Simulation summary

- (10-10) IrFe3Nb2 surface [P63/mmc]: RPBE non-dissociative H2 adsorption energy with the RPBE functional -0.18 eV
- (110) D03 Co3Fe surface: RPBE non-dissociative H2 adsorption energy with the RPBE functional -0.17 eV
- (101) Zn3CuNi4 surface [I4/mmm]: RPBE non-dissociative H2 adsorption energy with the RPBE functional -0.19 eV
- (11-21) InMgTm surface [P-62m]: RPBE non-dissociative H2 adsorption energy with the RPBE functional -0.07 eV
- (101) MnSi2 surface [P4/mmm]: RPBE non-dissociative H2 adsorption energy with the RPBE functional -0.18 eV